crystal & symmetry & system & method & remark & result \\
\hline
hexagonal Zr7Hf2 & P-62m & point defect Nb_Hf, substitution level 1/6 & DFT-PBEsol & - & density of states within about 0.4 eV of the Fermi level 1.170 states/eV per atom \\
monoclinic ZrO2 & P21/c & Pt substituting for Zr, 1 in 8 & DFT-r2SCAN & - & substitution energy 10.48 eV \\
RbNa2Bi & Fm-3m & (110) surface, 11.3 Å film & DFT-r2SCAN & - & surface energy 0.28 J/m2 \\
tetragonal GaZnTiHf & I-4m2 & point defect Ti_Ga (q = 0), 32-atom simulation cell, with respect to the elemental phases & DFT-PBEsol & - & defect formation energy 1.48 eV \\
orthorhombic Cu8La4Ge2SbP5 & Fmm2 & - & r2SCAN+SOC & doubtful: it includes the strain energy of another functional's geometry & energy of formation -0.74 eV/atom \\
trigonal ZnCdMgSe3 & P3m1 & point defect Ga_Zn (site 2 of 2), substitution level 1/6 & MS0 & doubtful: the moment doesn't fit the electron count, so bands are partly filled on this k-mesh & net spin moment of the cell 0.778 μB; largest spin moment on one atom 0.210 μB \\
tetragonal BiSnIn & I4mm & (100) slab, slab thickness = 9.0 Å & DFT-r2SCAN & - & work function 4.09 eV \\
Pd2InAl & P4/mmm & - & DFT-PBEsol & - & elastic constant C33 188.1 GPa; elastic constant C44 59.91 GPa; Poisson's ratio (Hill average) 0.360; longitudinal speed of sound in a polycrystal 4.708 km/s; transverse speed of sound in a polycrystal 2.204 km/s; elastic Debye temperature 295.5 K \\
BaHfP2 & R-3m & - & DFT-HSE06 & - & calculated band gap 0.00 eV \\
Pd4Au3Al & I4/mmm & (100) surface, 8.2 Å film & DFT-r2SCAN & - & work function 4.97 eV \\
LaNbSi3 & P63/mmc & - & SG4 & - & density of states within about 0.2 eV of the Fermi level 0.518 states/eV per atom \\
rhombohedral Al4InN2P3 & R3m & (11-20) slab, slab thickness = 3.6 Å & HSE12s+SOC & - & electron affinity 3.40 eV \\